First-principles data

Formula, Space group, Case, Theory, Remark, Mean distance from the S site to its 4 nearest neighbours [Å]
SnAu₂S₃, Imm2, fixed Au₂SnSe₃ cell, DFT (PBEsol), "doubtful: the cells may differ in a second way, such as a distortion that only some of them made, so their differences needn't come from the stated change", 2.645
Cu2CoSnS4, C2, -, DFT (PBE), -, 2.343
CdHg2Zn3S6, Cm, -, DFT (PBEsol), -, 2.435
CdZn3S4, Pm, -, DFT (PBEsol), -, 2.376